Calculated properties

We ran r²SCAN on an In atom (bonded to 7 O; 2.85 Å from the defect) at interstitial H (charge +1; as a hydroxyl; nearest metals In at 2.5 Å, In at 2.5 Å, In at 2.6 Å, In at 2.9 Å and Ga at 3.0 Å) in amorphous indium-gallium oxide (2:1 In:Ga) (remark: not checked against measurements; a learned potential made the glass; without the cell's charged background, about 0.2 eV higher per unit of positive charge; with the core hole its sign may differ) and found that its initial-state In 1s binding-energy shift (relative to its element's mean in the defect-free film) is 0.17 eV and its initial-state In 1s binding-energy shift (relative to the same atom without the defect) is 0.14 eV. When an In atom (bonded to 4 O; to 6 O without the defect; 2.84 Å from the defect) at interstitial H (charge +1; as a hydroxyl; nearest metals Ga at 2.5 Å, Ga at 2.5 Å, In at 2.8 Å, In at 2.8 Å and Ga at 3.2 Å) in amorphous form of InGaZnO4 is calculated with r²SCAN (remark: not checked against measurements; a learned potential made the glass; includes a lasting rearrangement of the glass; without the cell's charged background, about 0.2 eV higher per unit of positive charge; with the core hole its sign may differ), the initial-state In 1s binding-energy shift (relative to its element's mean in the defect-free film) is 0.54 eV and the initial-state In 1s binding-energy shift (relative to the same atom without the defect) is 0.37 eV. We ran r²SCAN on an In atom (bonded to 6 O; 3.02 Å from the defect) at interstitial H (charge +1; as a hydroxyl; nearest metals Ga at 2.4 Å, In at 2.6 Å, In at 2.7 Å, In at 3.0 Å and Ga at 3.1 Å) in amorphous indium-gallium oxide (1:2 In:Ga) (remark: not checked against measurements; a learned potential made the glass; without the cell's charged background, about 0.2 eV higher per unit of positive charge; with the core hole its sign may differ) and found that its initial-state In 1s binding-energy shift (relative to its element's mean in the defect-free film) is -0.42 eV and its initial-state In 1s binding-energy shift (relative to the same atom without the defect) is -0.14 eV. We ran r²SCAN on an In atom (with a share of the trapped electrons; neighbours O at 2.17, 2.21, 2.22, 2.23 and 2.30 Å; nearest metal Ga at 2.84 Å; 1.88 Å from the defect) at an O vacancy (charge 0; the missing O was bonded to 1 In and 2 Ga; nearest metals Ga at 1.5 Å, In at 1.9 Å, Ga at 2.4 Å, Ga at 3.3 Å and Ga at 3.7 Å) in amorphous In-Ga-Zn-O (In:Ga:Zn = 2:3:1) (remark: not checked against measurements; a learned potential made the glass; with the core hole its sign may differ) and found that its initial-state In 1s binding-energy shift (relative to its element's mean in the defect-free film) is -0.05 eV and its initial-state In 1s binding-energy shift (relative to the same atom without the defect) is 0.47 eV. When an In atom (bonded to 5 O; 3.22 Å from the defect) at interstitial H (charge +1; as a hydroxyl; nearest metals Zn at 2.3 Å, In at 2.6 Å, In at 2.7 Å, In at 2.7 Å and In at 2.8 Å) in amorphous indium-zinc oxide (2:1 In:Zn) is calculated with r²SCAN (remark: not checked against measurements; a learned potential made the glass; the structure isn't a minimum in HSE06; without the cell's charged background, about 0.2 eV higher per unit of positive charge; with the core hole its sign may differ), the initial-state In 1s binding-energy shift (relative to its element's mean in the defect-free film) is 0.34 eV and the initial-state In 1s binding-energy shift (relative to the same atom without the defect) is 0.11 eV. We ran r²SCAN on an In atom (bonded to 4 O; to 5 O without the defect; 2.75 Å from the defect) at an O vacancy (charge 0; the missing O was bonded to 2 In, 1 Ga and 1 Zn; nearest metals In at 1.7 Å, Zn at 1.9 Å, Ga at 2.1 Å, In at 2.7 Å and Zn at 3.7 Å) in amorphous In-Ga-Zn-O (In:Ga:Zn = 2:1:3) (remark: not checked against measurements; a learned potential made the glass; with the core hole its sign may differ) and found that its initial-state In 1s binding-energy shift (relative to its element's mean in the defect-free film) is 0.31 eV and its initial-state In 1s binding-energy shift (relative to the same atom without the defect) is 0.07 eV. When an In atom (bonded to 5 O; 2.66 Å from the defect) at interstitial H (charge +1; as a hydroxyl; nearest metals Ga at 2.5 Å, In at 2.7 Å, Zn at 2.7 Å, Zn at 2.7 Å and Zn at 2.9 Å) in amorphous In-Ga-Zn oxide (In:Ga:Zn = 1:1:2) is calculated with r²SCAN (remark: not checked against measurements; a learned potential made the glass; without the cell's charged background, about 0.2 eV higher per unit of positive charge; with the core hole its sign may differ), the initial-state In 1s binding-energy shift (relative to its element's mean in the defect-free film) is 0.42 eV and the initial-state In 1s binding-energy shift (relative to the same atom without the defect) is 0.33 eV. We ran r²SCAN on an In atom (neighbours O at 1.99, 2.05, 2.06 and 2.07 Å; nearest metal Zn at 3.15 Å; 2.17 Å from the defect) at an O vacancy (charge +2; the missing O was bonded to 4 In; nearest metals In at 2.0 Å, In at 2.2 Å, In at 2.3 Å, In at 2.3 Å and Ga at 3.4 Å) in amorphous In-Ga-Zn-O (In:Ga:Zn = 10:1:1) (remark: not checked against measurements; a learned potential made the glass; without the cell's charged background, about 0.2 eV higher per unit of positive charge; with the core hole its sign may differ) and found that its initial-state In 1s binding-energy shift (relative to its element's mean in the defect-free film) is 0.09 eV and its initial-state In 1s binding-energy shift (relative to the same atom without the defect) is 0.65 eV. When an In atom (bonded to 6 O; 3.65 Å from the defect) at an O vacancy holding one H (charge -1; as H on metal; the missing O was bonded to 2 In and 2 Zn; nearest metals Zn at 1.7 Å, Zn at 1.9 Å, In at 2.4 Å, Zn at 2.5 Å and Ga at 3.2 Å) in amorphous In-Ga-Zn oxide (In:Ga:Zn = 3:1:1) is calculated with r²SCAN (remark: not checked against measurements; a learned potential made the glass; it may ionize in a larger cell; metals trap two of the electrons, and in HSE06 such forms are almost never as stable as charge +1; includes a lasting rearrangement of the glass; without the cell's charged background, about 0.2 eV higher per unit of positive charge; with the core hole its sign may differ), the initial-state In 1s binding-energy shift (relative to its element's mean in the defect-free film) is -0.43 eV and the initial-state In 1s binding-energy shift (relative to the same atom without the defect) is -0.07 eV. When an In atom (neighbours O at 2.01, 2.02, 2.09 and 2.16 Å; nearest metal Zn at 2.98 Å; 2.45 Å from the defect) at an O vacancy (charge +2; the missing O was bonded to 2 In and 2 Zn; nearest metals In at 2.4 Å, In at 2.5 Å, Zn at 2.5 Å, Zn at 2.9 Å and Zn at 2.9 Å) in amorphous indium-zinc oxide (1:3 In:Zn) is calculated with r²SCAN (remark: not checked against measurements; a learned potential made the glass; without the cell's charged background, about 0.2 eV higher per unit of positive charge; with the core hole its sign may differ), the initial-state In 1s binding-energy shift (relative to its element's mean in the defect-free film) is 0.10 eV and the initial-state In 1s binding-energy shift (relative to the same atom without the defect) is 0.44 eV. We ran r²SCAN on an In atom (bonded to 5 O; 2.74 Å from the defect) at interstitial H (charge +1; as a hydroxyl; nearest metals In at 2.4 Å, Zn at 2.4 Å, In at 2.7 Å, Zn at 2.7 Å and In at 2.7 Å) in amorphous indium-zinc oxide (1:1 In:Zn) (remark: not checked against measurements; a learned potential made the glass; without the cell's charged background, about 0.2 eV higher per unit of positive charge; with the core hole its sign may differ) and found that its initial-state In 1s binding-energy shift (relative to its element's mean in the defect-free film) is -0.24 eV and its initial-state In 1s binding-energy shift (relative to the same atom without the defect) is 0.04 eV. When an In atom (bonded to 6 O; 3.61 Å from the defect) at interstitial H (charge -1; as a hydroxyl; nearest metals Zn at 2.3 Å, Zn at 2.4 Å, Ga at 2.6 Å, In at 2.6 Å and In at 3.0 Å) in amorphous In-Ga-Zn-O (In:Ga:Zn = 1:3:2) is calculated with r²SCAN (remark: not checked against measurements; a learned potential made the glass; metals trap two of the electrons, and in HSE06 such forms are almost never as stable as charge +1; without the cell's charged background, about 0.2 eV higher per unit of positive charge; with the core hole its sign may differ), the initial-state In 1s binding-energy shift (relative to its element's mean in the defect-free film) is -0.31 eV and the initial-state In 1s binding-energy shift (relative to the same atom without the defect) is 0.00 eV. When an In atom (bonded to 5 O; to 6 O without the defect; 2.36 Å from the defect) at an O vacancy (charge +2; the missing O was bonded to 1 In, 2 Ga and 1 Zn; nearest metals In at 2.4 Å, Ga at 2.5 Å, Zn at 2.7 Å, Ga at 2.8 Å and Zn at 3.2 Å) in amorphous In-Ga-Zn-O (In:Ga:Zn = 1:4:1) is calculated with r²SCAN (remark: not checked against measurements; a learned potential made the glass; includes a lasting rearrangement of the glass; without the cell's charged background, about 0.2 eV higher per unit of positive charge; with the core hole its sign may differ), the initial-state In 1s binding-energy shift (relative to its element's mean in the defect-free film) is 0.29 eV and the initial-state In 1s binding-energy shift (relative to the same atom without the defect) is 0.32 eV. When an In atom (bonded to 5 O; 3.21 Å from the defect) at interstitial H (charge -1; as H on metal; nearest metals Zn at 1.6 Å, Zn at 1.6 Å, Zn at 2.6 Å, Zn at 2.7 Å and Zn at 2.9 Å) in amorphous indium-zinc oxide (1:5 In:Zn) is calculated with r²SCAN (remark: not checked against measurements; a learned potential made the glass; the structure isn't a minimum in HSE06; usually not the lowest form at this charge; includes a lasting rearrangement of the glass; without the cell's charged background, about 0.2 eV higher per unit of positive charge; with the core hole its sign may differ), the initial-state In 1s binding-energy shift (relative to its element's mean in the defect-free film) is 0.08 eV and the initial-state In 1s binding-energy shift (relative to the same atom without the defect) is 0.12 eV. When an In atom (bonded to 6 O; 2.76 Å from the defect) at an O vacancy holding two H (charge +2; as one H on metal and a hydroxyl; the missing O was bonded to 3 In; nearest metals In at 2.1 Å, In at 2.1 Å, In at 2.2 Å, In at 3.0 Å and In at 3.5 Å) in amorphous In-Ga-Zn-O (In:Ga:Zn = 4:1:1) is calculated with r²SCAN (remark: not checked against measurements; a learned potential made the glass; the structure isn't a minimum in HSE06; without the cell's charged background, about 0.2 eV higher per unit of positive charge; with the core hole its sign may differ), the initial-state In 1s binding-energy shift (relative to its element's mean in the defect-free film) is 0.75 eV and the initial-state In 1s binding-energy shift (relative to the same atom without the defect) is 0.07 eV.